When CuGaS2 (space group I-42d) (on the lattice of CuGaSe2) is calculated with GGA-PBEsol, the nearest-neighbor distance averaged over all atoms is 2.415 Å and the average S-site bond length (4 nearest neighbors) is 2.416 Å.

When TiZrHf2N4 (space group P2/m, #10) (+2% equibiaxial strain in (001), other strain components zero) is calculated with GGA-PBEsol, the nearest-neighbor distance averaged over all atoms is 2.249 Å, the distance from hafnium to the closest atom in its first coordination shell is 2.241 Å and the maximum first-shell bond length around hafnium is 2.271 Å.

We ran GGA-PBE on a sheet of PbFI (-1.5% biaxial strain in its plane) and found that its nearest-neighbor distance averaged over all atoms is 2.842 Å, its geometric thickness (center to center of the outermost atoms) is 6.394 Å, its distance from iodine to the closest atom in its first coordination shell is 3.384 Å and its maximum first-shell bond length around iodine is 3.812 Å.

When MoBaO3 (space group Pm-3m, #221) (lattice fixed to that of BaBiO3) is calculated with GGA-PBE, the nearest-neighbor distance averaged over all atoms is 2.394 Å and the average Mo-site bond length (6 nearest neighbors) is 2.211 Å.

We ran GGA-PBEsol on ZrHfCo4Si4 (space group Cmmm, #65) (+6.75% shear, axes [001] and [100]) and found that its nearest-neighbor distance averaged over all atoms is 2.328 Å, its distance from hafnium to the closest atom in its first coordination shell is 2.861 Å and its maximum first-shell bond length around hafnium is 3.098 Å.

When TiO2 (space group P3121) (+1.5% uniaxial strain along [0001], other dimensions held) is calculated with GGA-PBE, the nearest-neighbor distance averaged over all atoms is 1.827 Å, the distance from oxygen to the closest atom in its first coordination shell is 1.827 Å and the maximum first-shell bond length around oxygen is 1.827 Å.

We ran PBE+D3(BJ) on HfSnPtSe6 (space group P3m1) (+2% uniaxial strain along [1-100], other dimensions held) and found that its nearest-neighbor distance averaged over all atoms is 2.642 Å, its distance from selenium to the closest atom in its first coordination shell is 2.529 Å and its maximum first-shell bond length around selenium is 2.741 Å.

When a sheet of In2GaSe4 (-1.5% biaxial strain in its plane) is calculated with GGA-PBEsol, the nearest-neighbor distance averaged over all atoms is 2.560 Å, the geometric thickness (center to center of the outermost atoms) is 10.34 Å, the distance from gallium to the closest atom in its first coordination shell is 2.415 Å and the maximum first-shell bond length around gallium is 2.508 Å.